Calculated properties

ordered Ba0.5Sr0.5O2 in Cmmm; HSE06; ρ_calc: 5.205 g/cm3; average nearest-neighbor distance ⟨dNN⟩: 1.861 Å; average distance between Ba and its 10 nearest neighbours: 2.699 Å; average distance between Sr and its 10 nearest neighbours: 2.698 Å
wurtz-stannite AgCd2GaS4, Au-for-Ag substitution (AuAg), substituted fraction x = 1/4; r²SCAN+rVV10; computed maximum bandgap in the neighbourhood of the Fermi energy: 1.597 eV; computed E_LUMO − E_HOMO: 1.597 eV [expt.: undoped AgCd2GaS4 (orthorhombic, Pmn21): optical gap = 2.15 eV (300 K)]